According to r²SCAN+rVV10, PtGeP (Pbca) has a formation energy per atom of -0.51 eV atom⁻¹.
At the DFT (PBE) level, LaScGa intermetallic (I4/mmm) shows a formation energy per atom of -0.45 eV atom⁻¹.
At the r²SCAN+rVV10 level, the (100) face of monoclinic GaAlO3 shows an E_vac − E_VBM of 7.38 eV.
At the r2SCAN meta-GGA level, Rh2Ir2Pd intermetallic (I4/mmm) shows a magnetization M of 0.00 μ_B/atom.
At the r2SCAN meta-GGA level, Sc2Zr3Pt3 intermetallic (Cmcm) shows a cell volume per atom of 19.7 Å^3/atom.
At the r2SCAN meta-GGA level, the calcium beryllium oxide CaBe3O4 (Ama2) shows an ion-clamped dielectric constant (r²SCAN) of 2.95.
At the r²SCAN+rVV10 level, AcOI (P4/nmm) shows a magnetization M of 0.00 μ_B/atom.
At the DFT code (r²SCAN) level, ZnO doped to 10^18 cm⁻³ with sodium and grown at 800 °C in 10^−2 bar of hydrogen with the anion chemical potential a fraction 0.9 of the way from the anion-poor to the anion-rich limit (remark: hydrogen from H2 or its compound with the anion, whichever gives it the lower chemical potential) shows a Fermi level at 300 K of 0.177 eV, an acceptor energy level of 0.234 eV, a log10 of the solubility limit in cm⁻³ of 19.95 and a supersaturation in energy terms of -0.728 eV.
At the r²SCAN+rVV10 level, the barium platinum antimonide Ba5Pt3Sb (R3m) shows a magnetization M of 0.00 μ_B/atom.
According to r2SCAN meta-GGA, YNiCu intermetallic (Imm2) has a density ρ of 6.89 g/cc, an energy relative to competing phases of 31 meV per atom, an E_coh of 4.50 eV atom⁻¹ and a N(E_F) of 0.55 per eV per atom.
At the the study of a defect (r²SCAN, against HSE06's band edges) level, a P substitutional on S (P(S)) in copper magnesium sulfide Cu2Mg3S4 (R-3m) shows an E_f(defect) at E_F = (E_V + E_C)/2 for the most favorable chemical potentials of 0.99 eV.
At the r2SCAN meta-GGA level, CsHoAl4C4 (P-3m1) shows a density ρ of 5.14 g/cc.
At the DFT-LDA level, the cadmium scandium oxide CdSc2O4 (Fd-3m) shows a density ρ of 5.08 g/cc.
According to VASP (PBEsol with hybrid band edges), WSe2 with Ta impurities at 10^20.65 cm⁻³, grown at 1100 °C under conditions corresponding to 0.5 on a scale from anion-poor (0) to anion-rich (1) has a common logarithm of the number of holes per cubic centimeter of 20.65, an acceptor energy level of 0.158 eV, a log10 of the solubility limit in cm⁻³ of 20.84 and a supersaturation in energy terms of -0.125 eV.
At the VASP (PBEsol with hybrid band edges) level, 4H-SiC, doped with 10^18.5 cm⁻³ Al, grown at 2030 °C with anion share 1 and 10^−1 bar of hydrogen (remark: hydrogen from H2 or its compound with the anion, whichever gives it the lower chemical potential) shows a common logarithm of the number of holes per cubic centimeter of 16.24, a decimal logarithm of the compensation charge density in cm⁻³ of 14.78 and a supersaturation in energy terms of -1.27 eV.
At the RPBE level, the (001) face of palladium cadmium selenide Pd5CdSe (P4/mmm) shows a DFT (RPBE) adsorption energy for H* of -0.62 eV.
At the r2SCAN meta-GGA level, KCu4S3 (P4/mmm) shows a cell volume per atom of 17.3 Å^3/atom.
At the r2SCAN meta-GGA level, LaAcAl6 (P-6m2) shows a formation energy per atom of -0.44 eV atom⁻¹.
According to r2SCAN meta-GGA, the (010) face of lanthanum osmium rhodium boride LaOs2RhB2 (Cmmm) (another termination) has a specific surface energy of 2.09 J/m2.
According to r2SCAN meta-GGA, Ac2AsTe (R-3m) has a density ρ of 7.68 g/cc, an energy relative to competing phases of -26 meV per atom, an E_coh of 4.89 eV atom⁻¹ and a N(E_F) of 0.42 per eV per atom.
According to r2SCAN meta-GGA, the thorium hafnium antimonide ThHfSb (I4/mmm) has a calculated VBM–CBM gap of 0.00 eV.
According to DFT (PBEsol), the molybdenum aluminum boride Mo2AlB2 (P4/mbm) has a cell volume per atom of 10.7 Å^3/atom.
At the DD-r²SCANH with spin-orbit coupling level, Cu3VSe4 (P-43m) shows a calculated VBM–CBM gap of 1.73 eV.
At the a search for surface states (r²SCAN) level, Y2PoO2 (I4/mmm) shows a calculated portion of the bandgap spanned by surface states of 0.07 eV, a calculated in-gap extent of occupied surface states above the bulk VBM of 0.00 eV and a calculated energy depth to which empty surface states extend into the bandgap of 0.07 eV.
At the DFT (PBE) level, the rubidium zirconium rhodium arsenide RbZrRh5As2 (P4/mmm) shows a magnetization M of 0.00 μ_B/atom.
According to r²SCAN+rVV10, the (110) surface of MgH2F4 (Pnnm) has an E_vac − E_VBM of 10.28 eV.
At the r2SCAN meta-GGA level, RhPdSi2 (P21/c) (species: O2) shows an energy release (−ΔE) on reactive uptake of O2 of 8.83 eV per molecule and an O2 uptake by weight in the first reaction step of 6.0 %.
At the r2SCAN meta-GGA level, half-Heusler LiMgSb (F-43m) shows a density ρ of 3.48 g/cc, an energy relative to competing phases of -85 meV per atom and an E_coh of 2.65 eV atom⁻¹.
According to VASP (PBEsol with hybrid band edges), annealed Al-doped Ge (Al content 10^18.65 cm⁻³, growth temperature 900 °C, hydrogen pressure during growth 10^−1.5 bar, annealing temperature 725 °C) has a common logarithm of the number of holes per cubic centimeter of 18.65, a log10 of the solubility limit in cm⁻³ of 20.46 and a supersaturation in energy terms of -0.847 eV.
According to r2SCAN meta-GGA, CaCu2 intermetallic (Imma) has a formation energy per atom of -0.09 eV atom⁻¹.
At the r2SCAN meta-GGA level, LaPb2 intermetallic (I4_1/amd) shows a cell volume per atom of 31.1 Å^3/atom.
At the r²SCAN+rVV10 level, the (0001) surface of KTh2N3 (P-3m1) (another cut) (remark: may be polar) shows a specific surface energy of 1.19 J/m2.